Simulation summary

compound	symmetry	theory	remark	volume [Å³/atom]
Hf3Sn5C4S2O2	Pm	MACE-MPA-0 (machine-learned potential)	doubtful: it relaxed to a cell whose proportions differ from the given one's by over 8%	17.5